Computed values

cubic MnTiW2 (#216), (110) surface plane, 4.3 Å film / r²SCAN / surface energy 2.9 J/m²
lacunar spinel GeSe8V4, (001) surface plane, 5.0 Å film / PBEsol / work function 4.8 eV
orthorhombic Co2MnRu3 (#38) / PBEsol / density 11.23 g/cm³ / mean distance to the nearest neighbour 2.503 Å / lattice constant a 4.049 Å / lattice constant b 2.602 Å / lattice constant c 13.36 Å / mean distance from Ru to its 12 nearest neighbours 2.556 Å
triclinic ordered In0.5Ga0.5S0.125Se0.875 (#1), neutral vacancy on the Ga sublattice (site 4 of 4), 32-atom cell, from the pure elements / vdW-DF3-opt2 (remark: doubtful: it includes the strain energy of another functional's geometry) / formation energy 2.3 eV
rhombohedral ordered Zr0.75Ti0.25S2 (#166), ultrathin sheet, 3 layers / GW (G0W0 from r2SCAN) / calculated smallest direct gap 1.741 eV
Nb3WMn8 (P3m1) / HSEsol / density of states within about 0.4 eV of the Fermi level 0.886 states/eV per atom
hexagonal Ba5P3 (#193) / PBEsol / calculated band gap 0.0 eV
hexagonal CrIr (#187), Pd-for-Ir substitution, 1 in 18 / PET-MAD-S 1.6 (machine-learned potential) / substitution energy 1.1 eV